Simulation summary

Task: estimate the a mean-field microkinetic model on optB88-vdW//rev-vdW-DF2 (worse than guessing on published processes) result for three-step thermal Ir ALD on Ir(111) (Ir(Me-amd)(CO)2 → NH3 → H2) (doses: 10 Pa for 2 s then 100 Pa for 10 s then 100 Pa for 10 s, with 5 s purges, Me-amd: N,N'-dimethylacetamidinate) (remark: this model missed its lab check; the model has no sink for the precursor's carbon, so any that stays limits growth; unlimited, CVD-like growth from an endless supply of gas, with solid C favoured).
Answer: net Ir GPC at 300 °C 57 atoms/nm² and net Ir GPC at 400 °C 400 atoms/nm²

Q: What does a mean-field microkinetic model on rev-vdW-DF2 (worse than guessing on published processes) give for thermal atomic layer deposition of IrSi from cyclopentadienyliridium dicarbonyl and then Si2H6 on the silicon-terminated IrSi(011) surface (lattice parameters b < a < c) (doses: 10 Pa for 2 s then 100 Pa for 10 s, with 5 s purges) (remark: this model missed its lab check; growth from the precursor alone may be false; the precursor already loosens a ligand as it lands; the model has no sink for the precursor's carbon, so any that stays limits growth; no growth of IrSi, with solid SiC favoured; that may be false, as this functional puts deposition too far uphill; not yet steady)?
A: The net Ir GPC at 200 °C is 0.0072 atoms/nm² and the net Si GPC at 200 °C is 0.012 atoms/nm².